Within LAK on r2SCAN geometries, an H on metal at an O vacancy holding two H (charge +2) in a-InGaZnO$_{4}$ obtained at a quenching rate of 270 K ps⁻¹ (remark: such values missed their lab check, which had only other elements; a learned potential made the glass; some sites include a lasting rearrangement of the glass) is found to have an avg. absolute ²H QCC (C_Q, 8 sites) of 0.074 MHz, a min abs(C_Q) for ²H over 8 sites of 0.054 MHz, an upper end of the range of ²H C_Q magnitudes at 8 sites of 0.090 MHz and a 1σ spread in the magnitude of C_Q(²H) across 8 sites of 0.012 MHz.

Within r2SCAN on r2SCAN+rVV10 geometries, a Cl atom (in ClF2; bonded to 2 F, and to O of the surface) of reacted ClF3 (split into ClF2HO (with OH from the slab, with no bond to the surface) and F (on Si)) on α-cristobalite SiO2(101) with 4.9 single silanols per nm² (coverage 0.61 per nm²) (remark: other products may be lower; less sure, as electrons probably drifted into a level that the hole pulls down) is found to have a Bader charge on Cl in the core-hole state, including the charge of the hole of 1.21 e and a number of electrons gained by the adsorbate on core-hole formation from Bader analysis, which overestimates the charge transfer of 0.48.